When PrMoN2 (Pnma) is calculated with r²SCAN, the elongation ratio of the Wulff shape is 1.138, the Wulff shape flatness is 1.01, the fractional area of the dominant set of symmetry-equivalent faces on the Wulff polyhedron is 30 %, the weighted surface energy γ̄ (Wulff shape) is 1.35 J/m², the E_f of a 5 nm nanoparticle is -0.914 eV atom⁻¹ and the Wulff crystal sphericity is 0.94.

We ran r²SCAN on a SbB3O6(20-1) slab (C2) and found that its depth of the conduction band minimum below the vacuum level in semilocal DFT is 3.17 eV and its depth of the valence band maximum below the vacuum level in semilocal DFT is 7.73 eV.

We ran GGA-PBEsol on Zr5C3N2 (R-3m) and found that its magnetic moment is 0.00 μB/atom.

We ran r2SCAN+rVV10 on a zirconium orthogermanate(114) slab (I41/a) and found that its E_surf is 1.58 J/m².

We ran r²SCAN on a ZrMnFe(100) slab (Amm2) and found that its E_surf is 2.22 J/m².

We ran r2SCANh on SrEuMnO4 (I4mm) and found that its volume per atom is 12.8 Å³ per atom.

We ran HSE on rutile germanium oxide (P42/mnm) and found that its HSE06 Fermi surface complexity factor for electrons is 1, its effective mass m* of electrons along the axis of smallest mass from the HSE06 hybrid functional is 0.24 m₀, its effective mass m* of electrons along the axis of largest mass from the HSE06 hybrid functional is 0.31 m₀, its assured n-type complexity factor calculated with the HSE06 hybrid functional is 1, its assured DOS mass m_d* for electrons from HSE06 is 0.28 m₀ and its min[E_CB2(k) − E_CB1(k)] for k near the CBM (HSE06, up to 5 eV) is 4.15 eV.

We ran r²SCAN on PbSi29N40 (Pm) and found that its density ρ is 3.54 g/cm3, its ΔE vs. competing phases is 58 meV per atom and its cohesive energy per atom is 5.89 eV atom⁻¹.

When Li in an interstitial position (Li_i) in chalcopyrite copper indium selenide is calculated with a hydrogen-like model (on r2SCAN's band mass) (remark: a hydrogen-like estimate), the donor level below the CBM is 0.00 eV and the depth ΔE of the deepest defect level from the closer of E_c and E_v is 0.00 eV.

When Fe5GaGe2 (I4/mmm) is calculated with r²SCAN, the maximum on-site magnetic moment is 2.80 Bohr magnetons, the μ_0M is 1.52 T, the abs(P(E_F)) is 40 % and the min(E_non-FM) − E_FM is 64 meV per magnetic atom.

We ran r²SCAN on Th2Tl (I4/mcm) and found that its density ρ is 11.84 g/cm3, its ΔE vs. competing phases is 3 meV per atom, its cohesive energy per atom is 4.82 eV atom⁻¹ and its density of states at the Fermi level is 0.84 per eV per atom.

We ran r²SCAN on a Zr2ZnAs(012) slab (P21/m) and found that its E_surf is 1.50 J/m².

We ran r²SCAN on CsLaMnSe3 (Cmcm) and found that its volume per atom is 34.0 Å³ per atom.

We ran r²SCAN on a (010) slab of strontium chromate(VI) (P21/c) (no spin) and found that its E_surf is 0.38 J/m².

When tetragonal barium molybdate(VI) is calculated with an optimally tuned hybrid (PBE-based), the tuned short-range exact-exchange mixing parameter is 26.0 % and the spatial spread of the Wannier orbital on which the hybrid functional is tuned is 3.72 Å².

When BaAu2SiSe4 (I222) is calculated with r2SCANh, the calculated E_gap is 1.66 eV.